DFT results

According to HSE06, an isolated sheet of ordered WSe0.5Te1.5 [Cm] (1 layer) (remark: doubtful) has an ionization energy of 4.9 eV.

According to r2SCAN, a (11-20)-oriented surface of BiCuBa [P-6m2] (9.3 Å film) has an ionization energy of 3.2 eV.

At the optB88-vdW level, a (100)-oriented surface of SnAg2CaS4 [I-42m] (6.1 Å film) shows an ionization energy of 5.7 eV.

According to rev-vdW-DF2, an isolated sheet of Pt2Sn2TiSe10 [C2/m] (1 layer) has an ionization energy of 5.6 eV.

At the HSE06 level, the (11-20) surface of Eu2PI [R-3m] (6.4 Å film) shows an ionization energy of 3.2 eV.

At the HSE06 level, a (110)-oriented surface of AgScSrSSe2 [Cmcm] (7.7 Å film) shows an ionization energy of 5.4 eV.

At the r2SCAN level, the (010) surface of RbCdGeAs2 [P-1] (15.6 Å film) shows an ionization energy of 3.8 eV.

At the HSEsol+SOC level, an isolated sheet of TiGeTe4 shows an ionization energy of 4.9 eV.